Simulation summary

| crystal | space group | system | method | calculated lowest direct band-gap energy E_dir [eV] |
|---|---|---|---|---|
| GeSi2O6 | C222 | +1% axial strain in the [001] direction | PBE0 | 7.424 |